LDA on r²SCAN+rVV10 geometries run on a free-standing (100) film of 6 cation layers cut from antipolar orthorhombic (Pbca) Hf0.5Zr0.5O2, indexed on a 10.0 × 5.2 × 5.1 Å cell, Hf and Zr in alternate planes, with 1 × (O added as a peroxide) on each face per 27 Å² cell (remark: not checked against measurements) finished: E_surf (mean of both faces, relative to the crystal and free O2 at 0 K) = 2.04 J m-2, total energy referenced to the bulk monoclinic (P21/c) crystal and isolated O2 molecules at T = 0 K = 588.7 meV per cation, bulk energy of the parent phase with respect to monoclinic P21/c bulk = 26.8 meV per cation, abs. face-to-face vacuum-level offset = 0.00 eV
HSE06 on r²SCAN+rVV10 geometries run on isolated slab with 6 metal-atom layers built from bulk P42/nmc ZrO2 in the (110) orientation, HF adsorbed on both surfaces at 2 per 26 Å² each, indexed to lattice parameters 3.6, 3.6 and 5.2 Å (remark: not checked against measurements; it may have no barrier to the lower form; only metastable) finished: E_surf (mean of both faces, relative to the crystal and free HF at 0 K) = -0.92 J m-2, total energy referenced to the bulk monoclinic (P21/c) crystal and isolated HF molecules at T = 0 K = -158.4 meV per cation
r²SCAN+rVV10 run on polar o-phase (Pca21) HfO2 (110) film with 4 layers of metal ions and vacuum on both sides, polar axis along c, clean surfaces (remark: not checked against measurements; it may have no barrier to the lower form; only metastable) finished: E_surf (mean of both faces) = 1.99 J m-2, energy above the bulk monoclinic (P21/c) polymorph = 1175.9 meV per cation, E − E_min (E_min: lowest energy found for this film) = 23 meV per cation, abs. face-to-face vacuum-level offset = 0.00 eV
PBEsol on r²SCAN+rVV10 geometries run on substrate-free film of 6 cation layers cut parallel to (0001) from a wurtzite-type ZnO crystal (P63mc), 2×2 periodicity, ion pairs adsorbed at 2 per 36 Å², OH⁻ on the positive side and H⁺ on the negative side (remark: not checked against measurements) finished: E_surf (mean of both faces, relative to the crystal and free H2O at 0 K) = 0.46 J m-2, energy relative to bulk wurtzite (P63mc) and isolated H2O at 0 K = 86.9 meV per cation
r²SCAN on r²SCAN+rVV10 geometries run on unsupported monoclinic θ-Al2O3(010) film (C2/m, 7 cation layers), hkl relative to a 11.8 Å × 2.9 Å × 5.6 Å cell, unpassivated (remark: not checked against measurements) finished: E_surf (mean of both faces) = 1.92 J m-2, energy relative to the bulk α (corundum, R-3c) phase = 603.7 meV per cation
LDA on rescaled PBEsol geometries run on Co (cobalt metal) (space group Fm-3m, #225), (221) slab, off-cut from (111), not reconstructed (remark: not checked against measurements) finished: E_surf = 3.03 J m-2 [experimental value: Co (Fm-3m): mean surface energy 1.95 J/m² (solid-vapour, near melting point)]
DFT (PBEsol) run on CoSi2 (cobalt disilicide), (597) slab, CaF2 type, unreconstructed, vicinal of (111), intact Si-Co-Si terrace layer, 3rd lowest-energy edge (PBEsol, midpoint μ), min. CN = 4 at Co, ΔN_Si = −1 per period vs. bulk + terraces (remark: not checked against measurements) finished: E_surf (chemical potentials midway between the pure elements' limits) = 2.11 J m-2
r²SCAN on r²SCAN+rVV10 geometries run on unsupported MgO(100) film (NaCl structure, Fm-3m, 8 cation layers), 2×2 surface unit cell, area 35 Å², HF adsorbed on both sides, 4 on each (remark: not checked against measurements) finished: E_surf (mean of both faces, relative to the crystal and free HF at 0 K) = -1.99 J m-2, energy above bulk rock-salt (Fm-3m) plus free HF at 0 K = -272.0 meV per cation, ΔE_ads per HF vs. the bare slab (exothermic if negative) = -1.688 eV